At the r2SCAN+rVV10 shifted to the HSE06 gap level, Na7O2I3 (Cmmm) shows an index of refraction along a at a wavelength of 589 nm of 1.84, a n_b(589 nm) of 1.84 and a RI at 589 nm (along c) of 1.85.

At the r2SCAN+rVV10 shifted to the HSE06 gap level, C₁₄H₁₃IN₂O₃ (P1̄) shows a refractive index for 589 nm light polarised at an angle of 32° to the b-axis of 1.69, a refractive index for 589 nm light polarised at an angle of 39° to the a-axis of 1.95 and a refractive index (589 nm, 30° from c) of 2.40.

According to r2SCAN+rVV10 shifted to the HSE06 gap, C₅H₄ClNO₃S (P2₁/c) has a n_b(589 nm) of 1.60, a refractive index for 589 nm light polarised at an angle of 44° to the a-axis of 1.87 and a refractive index (589 nm, 23° from c) of 2.01.

At the r2SCAN shifted to the HSE06 gap level, Fr3MoH8 (I-42m) shows a n_o(589 nm) of 1.91 and a RI at 589 nm (along c) of 1.90.